| compound | symmetry | functional | V/N [Å³ per atom] |
|---|---|---|---|
| orthorhombic CaTi2Mn2O9 | Pmmn | PBE+U | 12.5 |